DFT results

Q: What does r2SCAN+rVV10 give for Ta6CN5 [R32]?
A: The volume is 10.8 Å^3/atom.

Q: What does PET-OMAD-S (machine-learned potential) give for SiO2 [C2221]?
A: The lowest zone-center optical phonon frequency (negative if imaginary) is 43.15 cm⁻¹.

Task: estimate the WC result for Pt2AgZn [Pmm2] (remark: doubtful: it includes the strain energy of another functional's geometry).
Answer: E_form -0.19 eV per atom

Task: estimate the DFT-HSE06 result for Lu2O3 [Pnma].
Answer: calculated E_g 4.42 eV
When Lu2O3 (cubic, Ia-3) is measured, the band gap is 5.8 eV.

Q: What does PBEsol0 give for MgInAlO4 [R3m]?
A: The calculated smallest direct gap is 5.145 eV.

Task: estimate the DFT-HSE06 result for MnNi7 [Fm-3m] (-0.75% biaxial strain parallel to (001)).
Answer: calculated E_g 0.00 eV

Task: estimate the rSCAN result for ZnO [F-43m].
Answer: calculated E_g 1.14 eV
In the lab, it shows a band gap of 3.27 eV (zinc blende).

Task: estimate the PBEsol+DMFT result for HfZr2TiN4 [P-6m2].
Answer: largest local d moment surviving at long times in the paramagnet 0.075 μ_B, highest instantaneous on-site magnetic moment of the d electrons 1.389 μ_B and ratio of the quasiparticle effective mass to the band mass 1.048